First-principles data

ordered CsHgBrI<sub>0.5</sub>Cl<sub>1.5</sub> (space group Pm) | r²SCAN | average I nearest-neighbor distance: 2.754 Å | average Cl nearest-neighbor distance: 2.483 Å